DFT results

* Mn₆CdLi₇S₇Br₇ in P2/m: r2SCAN+U+rVV10 volume 19 Å³ per atom
* Mg₂Sr₂SiN₄ in P1̄: DFT (r2SCAN) volume 15 Å³ per atom
* Gd2Mg2O5 in P-1: DFT (r2SCAN) density 6.36 g/cm³, energy above competing phases 106 meV/atom, cohesive energy 6.13 eV/atom
* GeSb2S7 in P-1: r2SCAN+rVV10 formation energy -0.2 eV per atom